Computed values

PBEsol on HSE06 geometries run on beta-Ga2O3 (C2/m), Mg on Ga's site next to Mg on Ga's site, charge +1, spin 3/2, on the Ga site with 6 O at a mean 2.00 Å and the Ga site with 6 O at a mean 2.00 Å, about C1 symmetry, nucleus: Ga with 4 O at 1.81 to 1.91 Å, 3.63 Å from the atom with the most spin finished: ⁶⁹Ga quadrupole coupling constant = 24.0 MHz, atomic spin population (Voronoi partitioning) = -0.003 electrons
r²SCAN on HSE06 geometries run on wurtzite GaN (P63mc), Ir on Ga's site, charge -1, spin 3/2, about C3v symmetry, nucleus: Ga with 4 N at 1.91 to 1.95 Å, 3.25 Å from the atom with the most spin, mean of 3 alike finished: ⁶⁹Ga quadrupole coupling constant = -10.2 MHz, atomic spin population (Voronoi partitioning) = 0.010 electrons